Simulation summary

ordered GeS0.5Se0.25Te0.25 (Pm, monoclinic), -1% uniaxial strain along [100]; rev-vdW-DF2; energy difference ΔE with respect to the unstrained lattice: 0.217 meV/atom; σ_uniaxial (tensile > 0): -0.224 GPa
Sr2HfZrO6 (P4/mmm); HSE06@PBE; computed band gap: 5.4 eV
ordered Rb0.5K0.5H2N (Pm, monoclinic), -0.75% uniaxial strain along [100]; DFT-PBEsol; me*: 0.40 m_e
CoSi (cobalt monosilicide) (P6_3/mmc, hexagonal); DFT-PBE; electronic DOS in a window of about ±0.2 eV centered on the Fermi energy: 0.494 states/eV per atom; mean magnitude of the group velocity on the Fermi surface: 5.412 10⁵ m/s
BiSbO4 (bismuth antimonate) (Cmmm, orthorhombic), -0.8% biaxial strain in the (001) plane; DFT-PBEsol; lowest ω_opt(Γ) (< 0 if imaginary): 53.13 cm⁻¹; average high-frequency dielectric constant: 6.413; orientationally averaged refractive index in the long-wavelength limit: 2.532
theta-tantalum nitride; DFT-PBEsol; elastic constant C33: 871.4 GPa; elastic constant C44: 252.7 GPa; νH: 0.216; longitudinal acoustic velocity (polycrystalline average): 6.819 km s⁻¹; transverse wave speed cT in a polycrystalline solid: 4.104 km s⁻¹; θD from the mean sound velocity: 614.7 K
Pt2Se3Te, sheet; PBE+D3(BJ) (remark: doubtful); IP: 4.9 eV
Cs2Pb2Cl3Br3 (P4mm); PET-OMat-S (machine-learned potential); volume per atom: 41 A^3/atom
Ru3PtNi3Ge4 (P3m1, trigonal), -2.25% biaxial strain in the (0001) plane; RPBE; electronic DOS in a window of about ±0.4 eV centered on the Fermi energy: 0.707 states/eV per atom
LaAsP2 (C2/m, monoclinic), -3% biaxial strain in the (010) plane; DFT-PBEsol; electronic DOS in a window of about ±0.2 eV centered on the Fermi energy: 0.342 states/eV per atom; energy difference ΔE with respect to the unstrained lattice: 17.07 meV/atom; average in-plane stress (tensile positive): -4.525 GPa
BeCu3O4 (P3m1, trigonal); DFT (LDA) (remark: doubtful: it includes the strain energy of another functional's geometry); formation energy: -1.3 eV per atom
TaW2 (Fmmm, orthorhombic), +2% uniaxial strain along [100], other dimensions held; DFT-PBEsol; mean NN distance: 2.746 Å; shortest bond length from Ta to its first coordination sphere: 2.788 Å; distance from Ta to its farthest first-shell neighbor: 2.801 Å